r²SCAN gives an ultrathin sheet of In₄SSe₅ a theoretical band gap Eg of 0.7 eV.